Formula & Symmetry & System & Theory & Result & expt. \\
\hline
tritungsten carbide & Pnma & -2.4% biaxial (010) strain at constant perpendicular cell length & MACE-MPA-0 (machine-learned potential) & energy relative to the unstrained cell 35.74 meV/atom; mean in-plane stress, positive in tension -19.33 GPa & - \\
Ag3PS4 & Pmn21 & +3.6% biaxial strain in the (001) plane, other dimensions held & r²SCAN & mean distance to the nearest neighbour 2.262 Å; shortest distance from P to its first shell of neighbours 2.058 Å; longest distance from P to its first shell of neighbours 2.086 Å & - \\
SnSiO4 & P-6m2 & - & LAK & calculated band gap 3.6 eV & - \\
Ga$_5$InTe$_5$Se & - & 2D form & HSE06@PBE & calculated band gap 1.9 eV & - \\
Nb$_3$SrBa$_2$O$_9$ & P4/mmm & - & SevenNet-l3i5 (machine-learned potential) & lowest optical phonon at the zone centre (negative if imaginary) 53.90 cm⁻¹ & - \\
Hg$_2$Ca$_2$CSe & P$\bar{6}$ & - & PET-OMat-S (machine-learned potential) & lowest optical phonon at the zone centre (negative if imaginary) -64.92 cm⁻¹ & - \\
GaAlP2 & Pmc21 & - & r²SCAN & density 3.232 g/cm³; mean distance to the nearest neighbour 2.362 Å; lattice constant a 3.855 Å; lattice constant b 6.665 Å; lattice constant c 6.344 Å; mean distance from the P site to its 4 nearest neighbours 2.365 Å & - \\
IrSrPb$_2$O$_6$ & Fm$\bar{3}$m & at 6 GPa & GGA-PBEsol & lattice constant a 8.284 Å; density 9.233 g/cm³; mean distance to the nearest neighbour 2.123 Å; shortest distance from Sr to its first shell of neighbours 2.272 Å; longest distance from Sr to its first shell of neighbours 2.272 Å; change in volume -4.385 % & - \\
AuCu3-type Ga$_3$Lu & - & uniaxial [111] strain of +4.5%, laterally clamped & GGA-PBE & calculated band gap 0.0 eV & unstrained Ga3Lu (Pm-3m): band gap = 0 eV (a metal, no gap) \\
SnSSe & - & 2D form & GGA-PBE & mean distance to the nearest neighbour 2.698 Å; height between the outermost atoms 3.338 Å; lattice constant a 3.707 Å; mean distance from the Sn site to its 6 nearest neighbours 2.715 Å & - \\
NiFe$_2$B$_3$ & Cmcm & (001) in-plane biaxial strain of -4.5% & MACE-MPA-0 (machine-learned potential) & energy relative to the unstrained cell 32.58 meV/atom; mean in-plane stress, positive in tension -16.25 GPa & - \\
dinickel germanide & P6$_3$/mmc & at 6 GPa & GGA-PBEsol & volume 11 Å³ per atom & - \\